Compound  Symmetry  System  Theory  Formation energy [eV per atom]  observed
Ac2Pt  #166  -  r2SCAN  -0.90  -
LuZrTe  #129  -  r²SCAN+rVV10  -0.85  -
ThTe2  #71  spin polarisation off  r²SCAN+rVV10  -1.41  -
Ba3(BO3)P  P63/mmc  -  r2SCAN  -2.50  -
body-centered tetragonal ZnO  -  -  r2SCAN  -1.60  ZnO (zincite, P63mc): formation enthalpy = -348.28 kJ/mol (298 K)
BP  #186  -  r2SCAN  -0.48  BP (phase not stated): formation enthalpy = -27.6 kcal/mol (298 K, crystalline, fluorine bomb calorimetry)
Te2At  P4/nmm  -  r²SCAN+rVV10  0.04  -
Ti4NbSn3  P-31m  -  r2SCAN  -0.34  -
La2Pt2In  #127  -  r2SCAN  -1.16  -
ZnGe3AsF  Imma  -  r2SCAN  -0.69  -
Rh3Sn3Ge4  #229  -  r2SCAN  -0.28  -
La2Pd2Cd  #127  -  r²SCAN+rVV10  -0.78  -
MgCuGa  #63  -  r2SCAN  -0.23  -
La9InN6  #65  -  PBE  -1.07  -
Li2PtF6  #162  -  r2SCAN  -2.34  -
SiS2  #24  -  r2SCAN  -0.70  SiS2 (Ibam): formation enthalpy = -250.6 kJ/mol (298 K)
PdTh2N2  #139  -  r2SCAN  -1.48  -
tetragonal Mo2B  I4/mcm  -  r²SCAN+rVV10  -0.34  formation enthalpy = -106.8 kJ/mol (tetragonal)
Ba3Al2Ge2  Immm  -  r2SCAN  -0.59  -
TiTe3  #193  -  rev-vdW-DF2  -0.38  -
LaScSi  #129  -  PBE  -0.61  -
rutile MnO2  -  -  r²SCAN+U  -1.84  formation enthalpy = -520 kJ/mol (β, 298.15 K)
TiTaC2  #166  -  r2SCAN  -0.90  -
GaAsO4  P-421m  -  r²SCAN+rVV10  -1.69  GaAsO4 (P3121): formation enthalpy = -240.6 kcal/mol, or -1.739 eV/atom (298 K)
Ba3MgNb2O9  P-3m1  -  r2SCAN  -3.21  -
RbTlO2  #166  -  r2SCAN  -1.12  -
ilmenite-type ZnSnO3  R-3  -  r2SCAN  -1.72  -
Ag2Si4O9  #1  -  r2SCAN  -2.40  -
CaAl2ThO6  #155  -  r2SCAN  -3.56  -
UNpO6  Fmmm  -  r2SCAN  -3.10  -
RuAl3Si2  #108  -  r2SCAN  -0.34  -
NbReO6  P21  -  r²SCAN+rVV10  -2.21  -